Within G0W0 with the Wannier-Mott model (from r2SCAN), W3Te2Se4 in Cm (remark: estimated for the indirect exciton, with the direct one at 1.64 eV, and with the binding by the Wannier-Mott model) is found to have a calculated Eg^opt (G0W0+BSE) of 1.39 eV.
K₃GdSc₂O₆ (131) in C2/m was studied in DFT (r2SCAN), where its ionization potential (IP) equals 3.85 eV.
TaGeSi in P6₁22 was studied in DFT (r2SCAN), where its heat of formation equals -0.30 eV per atom.
Within DFT (r2SCAN), Ti₃Pd₂Te in I4/mmm is found to have a heat of formation of -0.56 eV per atom.
Within DFT (r2SCAN), Rb4Ba4TiNb2WO15(O2) in P1 is found to have a B0 of 49 GPa.
Within DFT (PBEsol), the (110) surface of Nb2CoOsSn2 in I-42d (no spin) is found to have a surface energy per unit area of 2.03 J m-2.
Within DFT (r2SCAN), Co₂₅Al₄ in I4̄3m is found to have a largest atom-resolved magnetic moment of 1.86 Bohr magnetons, a spontaneous magnetization of 1.55 T, an abs(P(EF)) of 65 % and an energy of the lowest non-ferromagnetic order relative to the ferromagnetic state of 17 meV per magnetic atom.
Ca₄GeSi (100) in P2₁/m was studied in DFT (r2SCAN) (remark: on (100), with the saddle 0.21 eV below the gas), where its dissociative adsorption barrier of gas-phase NH₃ (r2SCAN) equals 0.00 eV.
W₃Mo (110) in Fm3̄m was studied in DFT (r2SCAN) (remark: on (110), O next to Mo and W, H to W), where its DFT-r2SCAN energy of side-by-side H₂O dissociation products equals -1.93 eV.
Ca₃PI₃ in I4₁32 was studied in DFT (r2SCAN), where its heat of formation equals -1.76 eV per atom.
Mg2GeSe4 in I-4 was studied in r2SCAN+rVV10, where its net magnetization equals 0.00 Bohr magnetons per atom.
Within r2SCAN+rVV10, RbAsS₆ in Pc is found to have a ρ_calc of 2.64 g/cm³, an energy above the convex hull of competing phases of 45 meV/atom and a cohesion energy of 3.15 eV per atom.
Within a learned potential, in random cells that it relaxed and DFT didn't, LuNi₃Rh₃As₄ in P6̄m2 (pair: Ni Rh) is found to have an ordering energy ΔE_ord from a machine-learned interatomic potential, in cells optimised with that potential and not with DFT of 23 meV/atom.
Within r2SCAN+DMFT at 600 K with a fixed double counting, Fe₇Ni₈Ge₈ in F4̄3m (double counting: fixed, kelvin: 600) is found to have a magnetic-ion character at the poorer band edge in DMFT, set to 0 if gapless or if a wide band determines the gap of 0.00 %.
Ca2Cd2As2Te in R-3m was studied in HSE06+D3, where its calculated band-gap energy equals 1.56 eV.
Within DFT (PBEsol), IrPd₃Al₂Bi in P4/nmm is found to have a net magnetization of 0.00 Bohr magnetons per atom.
Within DFT (r2SCAN), LiZr₂Ta₃N₆ in P6₃/mcm is found to have a ρ_calc of 10.53 g/cm³, an energy above the convex hull of competing phases of -37 meV/atom, a cohesion energy of 7.07 eV per atom and a total DOS at the Fermi energy of 0.01 per eV per atom.
Ta₃Si₂ (001) in I4̄2m was studied in DFT (r2SCAN), where its surface energy per unit area equals 2.24 J m-2.
Within hybrid DFT (HSE06), Y₃SiTe₆ in C2/m is found to have a calculated direct band gap of 1.99 eV and a bandgap calculated with spin–orbit coupling (SOC) of 1.49 eV.
The neutral cadmium vacancy (V_Cd) in Hg₁₁Cd₉Te₄S₁₆ in P4̄ was studied in r2SCAN+rVV10, where its vacancy-induced Δμ_tot equals 0.00 Bohr magnetons.
Within DFT (r2SCAN), Ag₇Al₇TcHF₃₂ (111) in P1 (remark: may be polar) is found to have a surface energy per unit area of 0.56 J m-2.
Within r2SCAN+U, Al₃VO₆ in P2₁/m is found to have a ρ_calc of 3.84 g/cm³ and an energy above the convex hull of competing phases of 28 meV/atom.
Within hybrid DFT (HSE06), body-centered cubic Ag₃PO₄ is found to have a calculated direct band gap of 1.91 eV.
As measured, TiO2 (phase not stated) has a formation enthalpy of -945.4 kJ/mol. Within r2SCAN+U, TiO₂ in C2/m is found to have a heat of formation of -3.28 eV per atom.